RbCo3O6 in C2/m, (010) surface, 4.2 Å film; r²SCAN; E_vac − E_CBM: 5.28 eV